First-principles data

r2SCAN predicts that an O atom (bonded to 1 In and 2 Zn; 3.31 Å from the defect) at an O vacancy (charge +2; the missing O was bonded to 2 Ga and 2 Zn; nearest metals Zn at 2.1 Å, Ga at 2.3 Å, Ga at 2.4 Å, Zn at 2.4 Å and Ga at 2.9 Å) in low-density a-InGaZnO$_4$ (ρ = 5.53 g/cm³) (remark: not checked against measurements; a learned potential made the glass; without the cell's charged background, about 0.2 eV higher per unit of positive charge; with the core hole its sign may differ) has an initial-state O 1s binding-energy shift (relative to its element's mean in the defect-free film) of -0.23 eV and an initial-state O 1s binding-energy shift (relative to the same atom without the defect) of 0.90 eV.